Calculations on leonardsenite (MgAlF5·2H2O) with r2SCAN yield a 11 component of the elastic stiffness tensor in Voigt notation of 167 GPa, a 12 component of the elastic stiffness tensor in Voigt notation of 51.4 GPa, a 13 component of the elastic stiffness tensor in Voigt notation of 43.5 GPa, a 22 component of the elastic stiffness tensor in Voigt notation of 120 GPa, a 23 component of the elastic stiffness tensor in Voigt notation of 47.0 GPa and a 33 component of the elastic stiffness tensor in Voigt notation of 91.2 GPa.

Calculations on K3CuP2S7 (P21/c) with r²SCAN+rVV10 yield a 11 component of the elastic stiffness tensor in Voigt notation of 43.7 GPa, a 12 component of the elastic stiffness tensor in Voigt notation of 13.7 GPa, a 13 component of the elastic stiffness tensor in Voigt notation of 11.4 GPa, a 22 component of the elastic stiffness tensor in Voigt notation of 57.0 GPa, a 23 component of the elastic stiffness tensor in Voigt notation of 10.5 GPa and a 33 component of the elastic stiffness tensor in Voigt notation of 33.6 GPa.

Calculations on NiIrCuAl (F-43m) with r2SCAN yield a 11 component of the elastic stiffness tensor in Voigt notation of 256 GPa, a 12 component of the elastic stiffness tensor in Voigt notation of 198 GPa and a 44 component of the elastic stiffness tensor in Voigt notation of 129 GPa.

Calculations on intermetallic Sr3Mg4Au4 (No. 71) with r2SCAN yield a 44 component of the elastic stiffness tensor in Voigt notation of 16.5 GPa, a 55 component of the elastic stiffness tensor in Voigt notation of 15.9 GPa and a 66 component of the elastic stiffness tensor in Voigt notation of 38.8 GPa.

Calculations on zinc manganese oxide (Zn3Mn9O16) (No. 115) with r²SCAN+U yield a 11 component of the elastic stiffness tensor in Voigt notation of 297 GPa, a 12 component of the elastic stiffness tensor in Voigt notation of 89.8 GPa, a 13 component of the elastic stiffness tensor in Voigt notation of 111 GPa, a 33 component of the elastic stiffness tensor in Voigt notation of 185 GPa, a 44 component of the elastic stiffness tensor in Voigt notation of 63.1 GPa and a 66 component of the elastic stiffness tensor in Voigt notation of 35.1 GPa.

With r2SCAN, we obtain for intermetallic BaPdZn2 (No. 160) a 11 component of the elastic stiffness tensor in Voigt notation of 99.2 GPa, a 12 component of the elastic stiffness tensor in Voigt notation of 56.2 GPa, a 13 component of the elastic stiffness tensor in Voigt notation of 23.1 GPa, a 33 component of the elastic stiffness tensor in Voigt notation of 74.4 GPa, a 44 component of the elastic stiffness tensor in Voigt notation of 8.8 GPa and a 14 component of the elastic stiffness tensor in Voigt notation of -1.2 GPa.

With r2SCAN, we obtain for V5Se2S2 (No. 12) a 46 component of the elastic stiffness tensor in Voigt notation of 1.4 GPa.

Calculations on zinc iron vanadium oxide (Zn2FeV3O11) (No. 2) with r²SCAN+U yield a 24 component of the elastic stiffness tensor in Voigt notation of -1.9 GPa, a 25 component of the elastic stiffness tensor in Voigt notation of -6.4 GPa, a 26 component of the elastic stiffness tensor in Voigt notation of -5.1 GPa, a 34 component of the elastic stiffness tensor in Voigt notation of -8.2 GPa, a 35 component of the elastic stiffness tensor in Voigt notation of 4.5 GPa and a 36 component of the elastic stiffness tensor in Voigt notation of 3.3 GPa.

Calculations on intermetallic V2IrPd (No. 123) with r2SCAN yield a 11 component of the elastic stiffness tensor in Voigt notation of 417 GPa, a 12 component of the elastic stiffness tensor in Voigt notation of 55.7 GPa, a 13 component of the elastic stiffness tensor in Voigt notation of 152 GPa, a 33 component of the elastic stiffness tensor in Voigt notation of 367 GPa, a 44 component of the elastic stiffness tensor in Voigt notation of 128 GPa and a 66 component of the elastic stiffness tensor in Voigt notation of 56.1 GPa.

With r²SCAN+U, we obtain for MnB2O4 (C2/c) a 44 component of the elastic stiffness tensor in Voigt notation of 131 GPa, a 55 component of the elastic stiffness tensor in Voigt notation of 74.6 GPa, a 66 component of the elastic stiffness tensor in Voigt notation of 25.3 GPa, a 15 component of the elastic stiffness tensor in Voigt notation of -18.6 GPa, a 25 component of the elastic stiffness tensor in Voigt notation of -32.9 GPa and a 35 component of the elastic stiffness tensor in Voigt notation of -62.6 GPa.

With r²SCAN+rVV10, we obtain for C12H10CoN6O6 (P21/c) a 44 component of the elastic stiffness tensor in Voigt notation of 6.4 GPa, a 55 component of the elastic stiffness tensor in Voigt notation of 36.2 GPa, a 66 component of the elastic stiffness tensor in Voigt notation of 0.8 GPa, a 15 component of the elastic stiffness tensor in Voigt notation of -9.8 GPa, a 25 component of the elastic stiffness tensor in Voigt notation of 6.8 GPa and a 35 component of the elastic stiffness tensor in Voigt notation of -2.6 GPa.

Calculations on titanium oxide (Ti5O) (No. 15) with r2SCAN yield a 44 component of the elastic stiffness tensor in Voigt notation of 13.2 GPa, a 55 component of the elastic stiffness tensor in Voigt notation of 80.6 GPa, a 66 component of the elastic stiffness tensor in Voigt notation of 62.5 GPa, a 15 component of the elastic stiffness tensor in Voigt notation of -8.4 GPa, a 25 component of the elastic stiffness tensor in Voigt notation of 10.8 GPa and a 35 component of the elastic stiffness tensor in Voigt notation of -7.4 GPa.

Calculations on WK2O3S (No. 12) with r2SCAN (remark: elastically unstable) yield a 44 component of the elastic stiffness tensor in Voigt notation of 3.7 GPa, a 55 component of the elastic stiffness tensor in Voigt notation of 16.1 GPa, a 66 component of the elastic stiffness tensor in Voigt notation of 2.7 GPa, a 15 component of the elastic stiffness tensor in Voigt notation of 0.6 GPa, a 25 component of the elastic stiffness tensor in Voigt notation of 2.9 GPa and a 35 component of the elastic stiffness tensor in Voigt notation of 9.2 GPa.

With r2SCAN, we obtain for Ir2Zn (Cm) a 11 component of the elastic stiffness tensor in Voigt notation of 449 GPa, a 12 component of the elastic stiffness tensor in Voigt notation of 168 GPa, a 13 component of the elastic stiffness tensor in Voigt notation of 221 GPa, a 22 component of the elastic stiffness tensor in Voigt notation of 485 GPa, a 23 component of the elastic stiffness tensor in Voigt notation of 169 GPa and a 33 component of the elastic stiffness tensor in Voigt notation of 413 GPa.

Calculations on intermetallic Sr2AuBi2 (No. 12) with r²SCAN+rVV10 yield a 44 component of the elastic stiffness tensor in Voigt notation of 26.8 GPa, a 55 component of the elastic stiffness tensor in Voigt notation of 11.4 GPa, a 66 component of the elastic stiffness tensor in Voigt notation of 17.8 GPa, a 15 component of the elastic stiffness tensor in Voigt notation of -3.6 GPa, a 25 component of the elastic stiffness tensor in Voigt notation of -4.4 GPa and a 35 component of the elastic stiffness tensor in Voigt notation of -6.1 GPa.

With r2SCAN, we obtain for Nb3Ru4Zn (P4/mmm) a 11 component of the elastic stiffness tensor in Voigt notation of 389 GPa, a 12 component of the elastic stiffness tensor in Voigt notation of 161 GPa, a 13 component of the elastic stiffness tensor in Voigt notation of 183 GPa, a 33 component of the elastic stiffness tensor in Voigt notation of 373 GPa, a 44 component of the elastic stiffness tensor in Voigt notation of 109 GPa and a 66 component of the elastic stiffness tensor in Voigt notation of 73.5 GPa.